Simulation summary

Formula  Space group  Theory  Result
C10H16Ag2Br4N4  No. 14  r²SCAN+rVV10  electrons per atom (filled shells, Ag 4d) 9.9; band centre from the valence band top (filled shells, Ag 4d) -2.27 eV; electrons per atom (filled shells, C 2p) 2.8; band centre from the valence band top (filled shells, C 2p) -6.45 eV; electrons per atom (filled shells, N 2p) 2.9; band centre from the valence band top (filled shells, N 2p) -6.99 eV
Rb3KAg2Sb2  No. 6  r²SCAN+rVV10  volume 36.0 Å³/atom
TaNbO4  No. 12  r²SCAN + SOC  r2SCAN gap with the coupling 0.28 eV
TiSe2  No. 166  r²SCAN+rVV10  wavelength (dip in reflectance) 500 nm; reflectance (dip in reflectance) 20 %